Simulation summary

LDA gives Ag on MgS-capped GaP(110) (cap thickness: 2 atomic layers) an electron barrier Φ_e of 1.95 eV, a log₁₀ D(E_midgap) of 13.05 per eV and cm², a work of separation (WoS) of 1.46 J/m2 and a FLP factor S of 0.26.

r²SCAN gives Au on 2-plane MgSe on InP(110) an electron barrier Φ_e of 0.851 eV.

PBE gives the Ca contact on Si(110) with 3 monolayers of ZnS in between an electron barrier Φ_e of 0.694 eV, a log₁₀ D(E_midgap) of 12.88 per eV and cm² and a work of separation (WoS) of 1.04 J/m2.

r²SCAN predicts that the Pt–GaAs(110) interface has an electron barrier Φ_e of 0.766 eV. Measurements on Pt on GaAs find a Schottky barrier for electrons of 0.905 eV (evaporated Pt contact, from first-derivative photoyield plot, photocurrent).

PBE gives NiSi2-contacted silicon with a type-B interface and 1/3 B occupancy of plane 0 at a doping level of 2.5×10²⁰/cm³ an electron barrier Φ_e of 0.598 eV, a work of separation (WoS) of 2.41 J/m2, a penetration of E_F into the bands of the slab of 0.024 eV and a log10 of the p-type specific contact resistivity of -9.12 Ω cm².

PBE predicts that the Zr3Si5–Si junction (Al fraction 1/3 in atomic layer 2, doping density N = 1 × 10²⁰ cm⁻³) has an electron barrier Φ_e of 0.183 eV, a work of separation (WoS) of 2.50 J/m2, a penetration of E_F into the bands of the slab of 0.00 eV and a log10 of the p-type specific contact resistivity of -7.90 Ω cm².

PBE predicts that Au on BeTe-capped InP(110) (cap thickness: 1 atomic layers) has an electron barrier Φ_e of 0.745 eV and a work of separation (WoS) of 1.08 J/m2.

PBE gives Ag on ZnS-capped GaP(110) (cap thickness: 3 atomic layers) an electron barrier Φ_e of 1.74 eV, a log₁₀ D(E_midgap) of 12.96 per eV and cm² and a work of separation (WoS) of 0.858 J/m2.